Formula, Symmetry, Functional, Bulk elastic modulus [GPa]
Th4NiC2N2, I4/mmm, r2SCAN meta-GGA, 157
Mn2NiAs2, P-4m2, r2SCAN meta-GGA, 93
Pb2Mo2O(P2O7)2, P-1, r²SCAN+U, 35
Mn2FeSe3, P4/nmm, r2SCAN meta-GGA, 47
TaOI2Cl, C2/m, r²SCAN+rVV10, 26
LiCuMn3Te4, Pna2_1, r2SCAN meta-GGA, 44
Tl3GaSb4, P-43m, r²SCAN+rVV10, 41
Cr3S4, I4_1/amd, r²SCAN+U, 79
HgSnGeAs2, Imma, r²SCAN+rVV10, 57
MgZnGe2As3P, P1, r²SCAN+rVV10, 69
Ti3FeCo4B2, P4/mbm, r2SCAN meta-GGA, 218
Mn2HgCd, I4/mmm, r2SCAN meta-GGA, 77
Ti8MnB18, R-3m, r2SCAN meta-GGA, 249
KFe(HAsO4)(H2AsO4)2·H2O, Pc, r²SCAN+U+rVV10, 41
KScO2, I-42d, r2SCAN meta-GGA, 50
Sr2ScO3Cl, P-421m, r²SCAN+rVV10, 84